single Pd atom on freestanding pristine monolayer 1H-MoTe2, adsorbed state, relaxed / r²SCAN+rVV10 / Bader charge of Pd: -0.18 e / site-projected moment of Pd (Hirshfeld scheme): 0.00 Bohr magnetons / total spin magnetic moment: 0 Bohr magnetons / minimum Pd–Te distance: 2.54 Å / minimum Pd–Mo distance: 2.96 Å
In on Al's site near the interface of amorphous Al2O3 on amorphous InGaZn4O7, 0.2 Å into the amorphous InGaZn4O7 from interface 1, at a site bonded to 5 O / HISS (remark: one site in one model; shallow levels aren't counted) / thermodynamically stable charge state for all Fermi levels in the gap of amorphous InGaZn4O7: 0.00 e
gaseous Zn(MeCp), name: (methylcyclopentadienyl)zinc / ωB97M-V//ωB97X-D3(BJ) / Zn 4s component of the MO hosting the attached electron after anion rearrangement: 69 % / C 2p component of the MO hosting the attached electron after anion rearrangement: 26 % / spatial extent (rms radius) of the excess-electron orbital in the anion at its rearranged geometry: 2.2 Å
one Cl atom replacing one O atom in amorphous In-Ga-Zn oxide (In:Ga:Zn atomic ratio 1:3:6), Fermi energy at the conduction band edge, ½Cl2 and ½O2 reference states, O site formerly bound to Ga (1.83 Å), Zn (2.04 Å), In (2.13 Å) / DD-PBE0 (remark: a learned potential made the glass; not checked against measurements; one site in one model) / energy of formation for charge state +1: 1.76 eV / energy of formation for charge state -1: 1.98 eV
the gas-phase dissociative ionization e⁻ + InMe2(NEt2) → InMe2⁺ + NEt2 + 2 e⁻ / PBE0-D3(BJ)//ωB97X-D3(BJ) (remark: not checked against measurements) / reaction threshold energy from thermochemistry at 0 K: 8.30 eV
gaseous HfCp(OH)3, name: (cyclopentadienyl)trihydroxohafnium / r²SCAN-D4//ωB97X-D3(BJ) (remark: not checked against measurements) / vertical IP: 8.70 eV / IE_ad: 8.07 eV
hcp-Ru STGB (11-21)[1-100] with Ta solute, A = 0.84 nm² per solute / r2SCAN (remark: this method missed its lab check) / segregation energy at the most stable site, relative to a substitutional site in bulk Ru (negative = favorable segregation): -0.34 eV
tetragonal polymorph of HfO2 (P42/nmc) with 6.25% of its cation sites taken by Y and 6.25% by Ta, cell and ions relaxed to zero stress, single Hf28Y2Ta2O64 SQS cell / HSE06 (remark: the same calculation in r2SCAN+rVV10 missed its lab check; the tetragonal cell is distorted, and is tetragonal only on average; functionals disagree widely) / mean static k value at fixed strain: 41.8 / smallest eigenvalue of the static ε_r tensor at zero strain change: 20.0 / intermediate principal low-frequency dielectric constant at constant strain, ionic plus electronic: 48.9 / ε_max^S (static, largest principal value): 56.4